First-principles data

Q: What does SCAN give for Y2ScAsN4 (space group Pmm2)?
A: The calculated smallest direct gap is 0.464 eV.